r2SCAN meta-GGA run on Ru2VSb [Fm-3m] finished: largest atomic moment = 1.89 μB, magnetisation = 0.00 T, lead of parallel spins over the best other order = -36 meV per magnetic atom
r2SCAN meta-GGA run on IrCo₁₉Y₄ [Amm2, #38] finished: volume = 14 Å³/atom
r2SCAN meta-GGA run on Ga₂SrBaSe₅ [Pbca, #61] finished: formation energy = -1.5 eV/atom
r2SCAN+rVV10 run on Pd₅MgP₄ [P2/m, #10] finished: density = 7.21 g/cm³, energy above competing phases = 168 meV/atom, cohesive energy = 4.23 eV/atom, states at Fermi level = 0.39 per eV per atom
r2SCAN meta-GGA run on AuSr₃PO₂ [P6₃/mmc, #194] finished: volume = 20 Å³/atom
HSE06+D3 run on RuO₃ (ruthenium trioxide) [P2₁, #4] finished: formation energy = -0.5 eV/atom
r2SCAN+U run on ScCrF6 [Fm-3m] finished: density = 2.92 g/cm³, energy above competing phases = 7 meV/atom
r2SCAN meta-GGA run on Sc₂AgNaSe₄ [R-3m, #166], (01-18) face finished: surface energy = 0.4 J/m2